| formula | system | method | remark | result |
|---|---|---|---|---|
| amorphous InGaZnO4 (cooled at 270 K/ps) | O atom (bonded to 2 Ga and 1 Zn; 2.67 Å from the defect) at an O vacancy holding one H (charge -1; as H on metal; the missing O was bonded to 1 In, 1 Ga and 2 Zn; nearest metals Ga at 1.9 Å, In at 2.2 Å, Zn at 2.2 Å, Zn at 2.7 Å and Zn at 3.6 Å) | HSE06 on r²SCAN geometries | such values missed their lab check; a learned potential made the glass; it may ionize in a larger cell; metals trap two of the electrons, and in HSE06 such forms are almost never as stable as charge +1 | ¹⁷O quadrupolar coupling constant C_Q 4.92 MHz |
| amorphous In-Ga-Zn oxide (In:Ga:Zn = 2:1:2) | O atom (bonded to 4 In; 3.59 Å from the defect) at interstitial H (charge -1; as a hydroxyl; nearest metals Zn at 2.3 Å, Zn at 2.4 Å, In at 2.5 Å, In at 2.7 Å and In at 3.3 Å) | HSE06 on r²SCAN geometries | such values missed their lab check; a learned potential made the glass; metals trap two of the electrons, and in HSE06 such forms are almost never as stable as charge +1; includes a lasting rearrangement of the glass | ¹⁷O quadrupolar coupling constant C_Q 2.44 MHz |
| amorphous In-Ga-Zn oxide (In:Ga:Zn = 5:1:3) | O atom (bonded to 1 Ga and 3 Zn; 3.98 Å from the defect) at interstitial H (charge -1; as H on metal; nearest metals Zn at 1.7 Å, Zn at 1.8 Å, Zn at 1.9 Å, In at 3.3 Å and In at 3.3 Å) | HSE06 on r²SCAN geometries | such values missed their lab check; a learned potential made the glass; usually not the lowest form at this charge | ¹⁷O quadrupolar coupling constant C_Q 2.05 MHz |
| amorphous indium zinc oxide with an atomic In:Zn ratio of 5:1 | O atom (bonded to 4 In; 3.93 Å from the defect) at an O vacancy (charge 0; the missing O was bonded to 4 In; nearest metals In at 2.0 Å, In at 2.1 Å, In at 2.3 Å, In at 2.4 Å and In at 3.5 Å) | r²SCAN | such values missed their lab check; a learned potential made the glass; it may ionize in a larger cell | ¹⁷O quadrupolar coupling constant C_Q 2.78 MHz; asymmetry parameter η of the electric field gradient tensor 0.36 |
| amorphous 4:1:1 indium-gallium-zinc oxide | O atom (neighbours In at 2.13 Å (which has 5 O), In at 2.17 Å (6 O), In at 2.19 Å (5 O), In at 2.19 Å (6 O); 2.37 Å from the defect) at an O vacancy holding one H (charge +1; as H on metal; the missing O was bonded to 4 In; nearest metals In at 2.0 Å, In at 2.3 Å, In at 2.6 Å, In at 2.6 Å and In at 3.5 Å) | HSE06 on r²SCAN geometries | such values missed their lab check; a learned potential made the glass | ¹⁷O quadrupolar coupling constant C_Q 1.83 MHz; asymmetry parameter η of the electric field gradient tensor 0.47 |
| amorphous 4:2:3 indium-gallium-zinc oxide | O atom (bonded to 2 In and 2 Zn; 2.30 Å from the defect) at interstitial H (charge +1; as a hydroxyl; nearest metals Zn at 2.3 Å, Zn at 2.6 Å, Zn at 2.7 Å, In at 2.8 Å and In at 2.8 Å) | r²SCAN | such values missed their lab check; a learned potential made the glass | ¹⁷O quadrupolar coupling constant C_Q 3.07 MHz; asymmetry parameter η of the electric field gradient tensor 0.80 |
| amorphous indium zinc oxide with an atomic In:Zn ratio of 1:3 | O atom (bonded to 4 Zn; 2.58 Å from the defect) at an O vacancy holding one H (charge +1; as H on metal; the missing O was bonded to 1 In and 3 Zn; nearest metals Zn at 1.9 Å, In at 2.1 Å, Zn at 2.3 Å, Zn at 2.8 Å and Zn at 3.2 Å) | r²SCAN | such values missed their lab check; a learned potential made the glass | ¹⁷O quadrupolar coupling constant C_Q -1.95 MHz; asymmetry parameter η of the electric field gradient tensor 0.55 |
| amorphous 2:3:1 indium-gallium-zinc oxide | O atom (bonded to 3 Ga; 3.65 Å from the defect) at interstitial H (charge +1; as a hydroxyl; nearest metals Ga at 2.6 Å, Zn at 2.6 Å, Ga at 2.6 Å, Ga at 2.9 Å and Ga at 3.3 Å) | HSE06 on r²SCAN geometries | such values missed their lab check; a learned potential made the glass | ¹⁷O quadrupolar coupling constant C_Q 6.10 MHz |
| amorphous In-Ga-Zn oxide (In:Ga:Zn = 2:1:1) | O atom (bonded to 3 In and 1 Ga at 1.88 to 2.65 Å), defect-free, quenched sample 6 | HSE06 on r²SCAN geometries | such values missed their lab check; a learned potential made the glass | ¹⁷O quadrupolar coupling constant C_Q 3.04 MHz |